Computed values

At the DFT (r2SCAN) level, rhombohedral Al<sub>2</sub>NP (R3m) (+1.6% [1-100] uniaxial strain, lateral dimensions fixed) shows a strain energy of 2.484 meV/atom and a stress along the uniaxial loading direction (positive for tension) of 3.274 GPa.
According to DFT (PBE), HfNbO₄ (P4̄m2) (+2% biaxial (001) strain at constant perpendicular cell length) has a strain energy of 15.37 meV/atom and a mean in-plane stress (negative in compression) of 11.20 GPa.
According to DFT (PBE), a two-dimensional structure of carbon (C) (in-plane ε<sub>xx</sub> = ε<sub>yy</sub> = +3%) has a strain energy of 56.76 meV/atom and a mean normal membrane stress (tension positive) of 10.73 N/m.
According to DFT (PBEsol), monoclinic Ge<sub>2</sub>SiN<sub>4</sub> (Cc) (-1.2% biaxial strain parallel to (001)) has a strain energy of 4.566 meV/atom and a mean in-plane stress (negative in compression) of -5.601 GPa.
At the DFT (PBEsol) level, monoclinic ScGaAl<sub>2</sub>N<sub>4</sub> (Pm) (+1.5% biaxial strain parallel to (010)) shows a strain energy of 5.394 meV/atom and a mean in-plane stress (negative in compression) of 4.979 GPa.
According to DFT (PBEsol), tetragonal BaSrHfZrO<sub>6</sub> (P4/nmm) (shear strain of +1.5% between the [001] and [110] directions) has a strain energy of 0.824 meV/atom and a shearing stress of 1.225 GPa.
At the DFT (PBE) level, scandium orthoaluminate perovskite (Pnma) (-1.2% biaxial strain parallel to (001)) shows a strain energy of 3.859 meV/atom and a mean in-plane stress (negative in compression) of -5.129 GPa.
According to DFT (PBEsol), RuNiGe2 (P21) (-0.8% biaxial strain in the (010) plane) has a strain energy of 1.553 meV/atom and a mean in-plane stress (negative in compression) of -2.266 GPa.
At the DFT-LDA level, trigonal lutetium(III) fluoride (LuF<sub>3</sub>) (P-3m1) (-3.6% uniaxial strain parallel to [0001]) shows a strain energy of 23.14 meV/atom and a stress along the uniaxial loading direction (positive for tension) of -15.49 GPa.
At the DFT (PBEsol) level, cubic Ti<sub>3</sub>Fe<sub>5</sub> (Im-3m) (-1% biaxial strain parallel to (001)) (remark: doubtful) shows a strain energy of 3.345 meV/atom.
According to DFT (PBEsol), Ba2Zr6BCl17 (I4/m) (+2.4% biaxial strain in the (110) plane) has a strain energy of 3.321 meV/atom and a mean in-plane stress (negative in compression) of 1.088 GPa.
At the DFT (PBEsol) level, trigonal CsRbPb<sub>2</sub>Sn<sub>2</sub>O<sub>7</sub> (P3) (+3% uniaxial strain parallel to [1-100]) (remark: doubtful: the cells may differ in a second way, such as a distortion that only some of them made, so their differences needn't come from the stated change) shows a strain energy of 1.400 meV/atom and a stress along the uniaxial loading direction (positive for tension) of 1.400 GPa.
According to DFT (PBEsol), orthorhombic FeNiSi<sub>2</sub> (Pmn2<sub>1</sub>) (-1.5% biaxial strain parallel to (001)) has a strain energy of 6.101 meV/atom, a mean in-plane stress (negative in compression) of -5.615 GPa and an electronic density of states near the Fermi level (within about 0.2 eV) of 0.111 states/eV per atom.
At the PET-OMAD-S (machine-learned potential) level, Co3NiSi8 (R-3m) (-2% uniaxial strain along [1-100]) shows a strain energy of 3.573 meV/atom and a stress along the uniaxial loading direction (positive for tension) of -4.492 GPa.
According to PET-OMat-S (machine-learned potential), MnFe2Al (I4/mmm) (+1% biaxial strain in the (100) plane) has a strain energy of 2.975 meV/atom and a mean in-plane stress (negative in compression) of 4.059 GPa.
At the PBE+D3(BJ) level, trigonal Al<sub>2</sub>SeS (P3m1) (+1.6% biaxial strain parallel to (0001)) shows a strain energy of 4.288 meV/atom and a mean in-plane stress (negative in compression) of 1.872 GPa.